First-principles data

At the B2GP-PLYP-D3(BJ)//ωB97X-D3(BJ) level, the gas-phase dissociative ionization e⁻ + HfCp2(OH) → HfCp(OH) + Cp⁺ + 2 e⁻ (remark: not checked against measurements) shows a thermodynamic threshold (T = 0 K) of 12.73 eV.
According to scalar-relativistic MP2, an isolated system of one neutral gallium atom and one neutral niobium atom (lowest electronic state found, head-on collision, by centre-of-mass energy) (remark: not checked against measurements) has an apsis of the collision at 30 eV of 1.353 Å, an apsis of the collision at 100 eV of 1.076 Å, an apsis of the collision at 300 eV of 0.832 Å and an apsis of the collision at 1000 eV of 0.612 Å.
According to HSE06 on r2SCAN+rVV10 geometries, HfO$_2$ (polar orthorhombic Pca2₁) doped with Sm on 6.25% of the cation sublattice and charge-balanced by vacancies on 1.56% of O sites (stress-free, one quasi-random Hf30Sm2O63 cell, uniform polarization reversal with the polar and spacer layers swapping roles) (remark: not checked against measurements; may be too low, as this method's own top may lie elsewhere; another path to the same state is lower) has an energy barrier for polarization reversal of 50.1 meV per formula unit.
According to transition-state theory on rev-vdW-DF2//r2SCAN+rVV10, the reaction Hf(NMe2)4 → C8H23HfN4* + H* (by C-H scission; Hf(NMe2)4 = tetrakis(dimethylamido)hafnium) at a full inhibitor layer of 3-hexyne (bound by hexyne → C6H9* + ½ H2; 3.2 per nm²) on clean Ru(0001) surface (1.57 nm² cell, gas at 10 Pa) (remark: not checked against measurements; a product has no bond to the surface, and might desorb; with estimated vibrations) has a log10 of the backward rate constant (s⁻¹) at 250 °C of 5.9.
According to one-shot HSE06 on r2SCAN+rVV10 orbitals and geometries, a slab model of the orthorhombic Pca21 ZrO$_2$ (001) surface (free-standing, 6 cation layers) (polar axis c, 1×2 cell, with 1 × (O²⁻ added on the positive face and O²⁻ taken off on the negative face) per 53 Å² cell) (remark: not checked against measurements) has a surface energy σ (mean of both faces) of 1.75 J m-2, an energy above the bulk monoclinic (P21/c) polymorph of 547.7 meV per cation and a bulk energy difference ΔE, parent phase minus monoclinic (P21/c) phase of 62.4 meV per cation.
At the r2SCAN+rVV10 level, regular network Hf-O bond near the interface of a-InGa$_3$Zn$_2$O$_8$ with an a-HfO$_2$ overlayer (1.6 Å into the amorphous HfO2 from interface 2, total charge 0, reaction: Hf-O + H2 → Hf-H + H-O) (remark: one path at one site in one model; not checked against measurements) shows a forward reaction barrier of 0.89 eV, a reverse activation energy of 0.30 eV and a reaction energy of 0.58 eV.
At the non-spin-polarized r2SCAN+rVV10//rev-vdW-DF2 level, CF$_3$* dissociation to CF$_2$* + F* at the (111) surface of iridium (remark: the same calculation in rev-vdW-DF2 missed its lab check; these minima needn't be the lowest) shows an E$_a$,fwd (from the adjacent pre-TS minimum) of 0.285 eV and an intrinsic reverse barrier from the local minimum adjoining the transition state on the product side of 0.252 eV.
According to PBE0-D3(BJ)//ωB97X-D3(BJ), gaseous Ge(NHMe)4 (name: tetrakis(methylamino)germane) (remark: not checked against measurements) has an ionisation energy (vertical) of 7.76 eV and an adiabatic ionization energy of 7.49 eV.
At the HISS level, a regular Si-Si bond with added NH near the interface of Si4O5N2 on Si(001) (1.0 Å into the Si from interface 1) (remark: one site in one model; shallow levels aren't counted; a lower structure may be missing) shows a single stable charge state over the full range of E$_F$ in the Si gap of 0.00 e.
According to r2SCAN+rVV10, HBr adsorbate on β-phase Si$_3$N$_4$(0001) with 6.0 F and 6.0 NH per nm² (coverage 0.67 per nm², intact) has a sum of the net atomic Bader charges over the adsorbate of 0.03 e and a vacuum energy level shift on adsorption of -0.11 eV.
At the a collision-limit estimate on r2SCAN-D4//PBE0-D3(BJ) level, the gas-phase reaction YMeCl2 → YCl2 + Me (remark: not checked against measurements) shows a log10 k$_∞$ (s⁻¹), upper bound, 200 °C of -11.9, a log10 k$_∞$ (s⁻¹), upper bound, 300 °C of -6.8 and a log10 k$_∞$ (s⁻¹), upper bound, 400 °C of -3.3.
At the r2SCAN+rVV10 level, ZrO$_2$:(La,H) in the polar Pca2₁ phase, 6.25% cation-site La and 3.12% anion-site H (stress-free, one quasi-random Zr30La2O62H2 cell) shows a mean Born charge of lanthanum of 4.19 e, a mean Born charge of zirconium of 5.35 e, a mean Born charge of oxygen of -2.69 e and a mean Born charge of hydrogen of -0.96 e.